Calculated properties

crystal	symmetry	functional	colour CIELAB (L*)	colour CIELAB (a*)	colour CIELAB (b*)	colour CIELAB (C*)
PdAu2Sn4	C2/m, No. 12	r2SCAN meta-GGA	88	-1	0.00	1
Ca3CuSi3	C2/m	r2SCAN meta-GGA	72	-2	-4	4
Pt8In2Bi	P4/mmm	r2SCAN meta-GGA	86	1	3	3
Ca2Pd2Ga	Immm, No. 71	r2SCAN meta-GGA	80	-4	10	10
La4SbAs2Se	P2/m, No. 10	r2SCAN+rVV10	63	0.00	-1	1
Mg8In3	C2/m, No. 12	r2SCAN meta-GGA	94	0.00	-1	1
Y2RuGaC	P4/mmm, No. 123	r2SCAN meta-GGA	78	4	-5	7
ZrF	R-3m, No. 166	r2SCAN+rVV10	64	6	-7	9
Y2FeCoSi2	P-4m2, No. 115	r2SCAN meta-GGA	71	3	7	7
Sr2Ga3Sn	Fmmm, No. 69	r2SCAN meta-GGA	77	-4	10	11
NpRh2Ge2	I4/mmm	r2SCAN meta-GGA	73	4	0.00	4
Y3Rh8Zn	R3m	r2SCAN meta-GGA	85	-1	7	7